Computed values

| compound | space group | system | method | remark | defect formation energy [eV] | measured |
|---|---|---|---|---|---|---|
| cubic Sc₄Ir₇Si₆ | Im-3m | neutral silicon vacancy (VSi), supercell size: 34 atoms, reference: pure elements | PBEsol | - | 3.9 | - |
| trigonal ZrTaSnSe₆ | P3m1 | neutral interstitial selenium (Seᵢ), supercell size: 36 atoms, reference: pure elements | rev-vdW-DF2 | - | 2.0 | - |
| Ge9Si7 | Pm | neutral Ge vacancy (site 8 of 9), 32-atom cell, Ge-rich | LDA | doubtful: it includes the strain energy of another functional's geometry | 2.6 | - |
| orthorhombic HfWO₅ | Pmc2₁ | neutral xenon in an interstitial position (Xeᵢ), supercell size: 28 atoms, reference: pure elements | PBEsol | - | 0.7 | - |
| hexagonal WMoN₂ | P6₃/mmc | neutral interstitial nitrogen (Nᵢ), supercell size: 32 atoms, reference: pure elements | PBE | - | 5.1 | - |
| Sn4Se5S3 | Cm | neutral Se-on-Sn antisite (next to 3 S and 3 Se), 24-atom cell, from the pure elements | r²SCAN | - | 2.3 | - |
| GaAlN2 | P3m1 | neutral Li interstitial, 36-atom cell, from the pure elements | PBE | - | 2.9 | - |
| trigonal Ga₅Al₃As₈ | P3m1 | neutral gallium vacancy (VGa) (site 3 of 5), supercell size: 48 atoms, reference: pure elements | PBE | doubtful | 3.3 | - |
| Cd3SSe2 | Cm | neutral Cd vacancy (site 4 of 6), 36-atom cell, from the pure elements | r²SCAN+D3(BJ) | doubtful: it includes the strain energy of another functional's geometry | 4.1 | - |
| tetragonal Si₂CGe | P-4m2 | neutral germanium vacancy (VGe), supercell size: 32 atoms, reference: pure elements | PET-OMat-S (machine-learned potential) | - | -1.2 | - |
| rhombohedral Hf₂CN | R-3m | neutral hafnium vacancy (VHf), supercell size: 52 atoms, reference: pure elements | PBE | doubtful: it includes the strain energy of another functional's geometry | 5.1 | - |
| Ti4Mo4C5 | Cm | neutral Ti vacancy (site 1 of 3), 26-atom cell, from the pure elements | PBE | - | 4.6 | - |
| monoclinic Zn₂InAl₃O₈ | Cm | neutral interstitial zinc (Znᵢ), supercell size: 28 atoms, reference: pure elements | PBE | - | 4.5 | - |
| tetragonal ReSTe | I-4m2 | neutral S-on-Re antisite defect, 24-atom cell, from the pure elements | PET-OMat-S (machine-learned potential) | - | 3.1 | - |
| MnCr2O4 | I41md | neutral Cr vacancy, 28-atom cell, from the pure elements | BLYP | doubtful: it includes the strain energy of another functional's geometry | 3.4 | - |
| GaP | R-3m | neutral Ga interstitial, 28-atom cell, Ga-rich | LDA | - | 2.7 | - |
| trigonal Cd₆SSe₅ | P3m1 | neutral cadmium vacancy (VCd) (site 5 of 6), supercell size: 36 atoms, reference: pure elements | PW91 | doubtful: it includes the strain energy of another functional's geometry | 3.5 | - |
| hexagonal La₂Al₂I | P6₃/mmc | neutral lanthanum vacancy (VLa), supercell size: 30 atoms, reference: pure elements | PW91 | doubtful: it includes the strain energy of another functional's geometry | 2.5 | - |
| trigonal Sr₃ZrTi₂O₉ | P-3m1 | neutral titanium vacancy (VTi), supercell size: 30 atoms, reference: pure elements | LDA | - | 16.8 | - |
| cubic Cu | Fm-3m | neutral single vacancy (VCu), supercell size: 27 atoms, reference: pure elements | GFN1-xTB (tight binding) | - | 0.2 | Cu (Fm-3m): vacancy formation energy = 1.17 eV (monovacancy, trapping model analysis, positron annihilation) |
| orthorhombic Ga₂SiO₅ | Pnma | neutral interstitial silicon (Siᵢ), supercell size: 32 atoms, reference: pure elements | PBE+D3 | doubtful: it includes the strain energy of another functional's geometry | 3.9 | - |
| trigonal In₃PAs₂ | P3m1 | neutral indium vacancy (VIn) (next to 3 As and 1 P), supercell size: 24 atoms, reference: pure elements | PBE+D3(BJ) | doubtful: it includes the strain energy of another functional's geometry | 3.5 | - |
| rhombohedral SnSi₃Ge₄ | R3m | neutral tin vacancy (VSn), supercell size: 32 atoms, reference: pure elements | PBE | doubtful: it includes the strain energy of another functional's geometry | 1.0 | - |
| triclinic InGaAl₅As₇ | P1 | neutral arsenic vacancy (VAs) (site 7 of 7), supercell size: 28 atoms, reference: pure elements | PBE | - | 4.0 | - |